First-principles data

Ni$_{3}$Au$_{3}$Te$_{8}$ (R-3m), $\mathrm{Cu_{Au}}$ center (6-fold site), on 1 of 6 sublattice sites
functional: r²SCAN
lattice constant a: 7.845 angstrom
c-axis length: 19.50 angstrom
avg. dopant–NN distance (6 neighbors): 2.672 angstrom
per-atom volume change ΔV/V$_{0}$: -1.289 %

Y$_{3}$Si$_{2}$ (P4/mbm), $\mathrm{He_{i}}$[0] center, supercell size: 30 atoms
functional: r²SCAN
D(E) averaged from about 0.4 eV below to about 0.4 eV above E$_{F}$: 0.754 states/eV per atom

Ca$_{2}$Zn$_{6}$Si$_{3}$ (P31m), $\mathrm{V_{Zn}}$[0] center (4-fold site), relative to the pure elements, supercell of 33 atoms
functional: HSE06
remark: doubtful: it includes the strain energy of another functional's geometry
E$_{f}$: 1.22 eV

Zr5Fe4Rh (P4/mmm)
functional: MACE-MPA-0 (machine-learned potential)
C44: 36.53 GPa
Poisson's ratio (Voigt–Reuss–Hill average): 0.339
isotropic aggregate V$_{P}$: 4.978 km/s
transverse sound velocity v$_{t}$ of the polycrystalline aggregate: 2.456 km/s
θ$_{D}$^el: 323.4 K

Cr5Te6Se2 (C2/m), Co substituting for Cr (next to 1 Cr, 1 Se and 5 Te), 1 in 10
functional: r²SCAN
D(E) averaged from about 0.4 eV below to about 0.4 eV above E$_{F}$: 0.344 states/eV per atom
spin polarization near the Fermi level: 42.18 %
total magnetic moment per cell: 25.81 μB
highest spin moment of any atom: 3.310 μB

B11 TiAg(101) surface (P4/nmm), 10.8 Å thin film
functional: PBEsol
work function Φ: 4.21 eV

GeS2 (I-42d)
functional: evGW@r2SCAN
computed width of the largest electronic gap close to E$_{F}$: 4.438 eV
computed energy gap between occupied and unoccupied states: 4.438 eV
experimental value: GeS2 (phase not stated): band gap 3.4 eV

wolframite-type NiMoO$_{4}$, $\mathrm{Al_{Ni}}$ center, on 1 of 4 sublattice sites
functional: PBEsol+DMFT
remark: not the ground state
highest long-lived on-site d-electron moment in the paramagnetic (PM) phase: 1.793 μB
maximum instantaneous local moment of a d shell: 1.863 μB

TiN$_{3}$Cl$_{3}$ (P-1), $\mathrm{I_{Cl}}$ center (site 2 of 3), on 1 of 12 sublattice sites
functional: r2SCAN+D3(BJ)
remark: doubtful
b lattice parameter: 6.683 angstrom
c-axis length: 7.716 angstrom

LaRhNiSnSb(100) surface (P4/nmm), 6.6 Å thin film
functional: SG4
remark: doubtful
D(E) averaged from about 0.2 eV below to about 0.2 eV above E$_{F}$: 0.812 states/eV per atom

IrZn$_{2}$Ge, slab cut parallel to the (0001) plane, about 8 Å thick, orientation given in the ordered crystal's axes, with mercury in place of the outermost zinc
functional: LDA
work function Φ: 5.42 eV

Zr8In2C3N3 (P-3m1), neutral C vacancy (site 1 of 2), 48-atom cell
functional: HISS
D(E) averaged from about 0.4 eV below to about 0.4 eV above E$_{F}$: 0.256 states/eV per atom

VB (I41/amd), (110) surface, 5.3 Å film
functional: r²SCAN
average nearest-neighbour interatomic distance: 1.987 angstrom
film thickness measured between the outermost atomic centers: 4.146 angstrom
minimum nearest-neighbour distance: 1.761 angstrom

AgNi$_{2}$GaF$_{8}$ (Cmmm)
functional: r²SCAN
mean atomic volume: 12.2 Å3/atom

NiCu (I4$_{1}$/amd)
functional: HSE06
computed bandgap: 0.00 eV

Ta$_{2}$TiSi$_{3}$C$_{6}$ (P3m1), $\mathrm{N_{C}}$ center (site 5 of 6), on 1 of 18 sublattice sites
functional: r²SCAN
substitution energy E$_{sub}$: -1.65 eV

KMnCl$_{3}$(100) surface (P4/mbm), 10.3 Å thin film
functional: PBEsol
remark: not the ground state
surface energy per unit area: 0.19 J m⁻²

CaCoNiSi$_{2}$ (I-4m2)
functional: PET-OMat-S (machine-learned potential)
ΔH$_{f}$: -0.62 eV atom⁻¹

MgNi$_{2}$Al (P4/mmm)
functional: HSE06
computed bandgap: 0.00 eV

MnFe$_{2}$Pt$_{8}$(100) surface (C2/m), 13.3 Å thin film
functional: HSE06
work function Φ: 4.44 eV

YScSb$_{2}$(11-20) surface (P-3m1), 12.6 Å thin film
functional: LDA
D(E) averaged from about 0.2 eV below to about 0.2 eV above E$_{F}$: 0.219 states/eV per atom

Sc5Ru4Rh (P4/mmm), (110) surface, 9.0 Å film
functional: r²SCAN
D(E) averaged from about 0.2 eV below to about 0.2 eV above E$_{F}$: 0.787 states/eV per atom

Ba2SrCl6 (Immm), Sc substituting for Sr, 1 in 4
functional: HISS
computed width of the largest electronic gap close to E$_{F}$: 3.806 eV
computed energy gap between occupied and unoccupied states: 3.303 eV
total magnetic moment per cell: 1 μB
highest spin moment of any atom: 0.842 μB

K$_{2}$BeO$_{2}$(010) surface (P2$_{1}$/c), 5.7 Å thin film
functional: HSEsol
computed lowest direct band-gap energy E$_{dir}$: 3.087 eV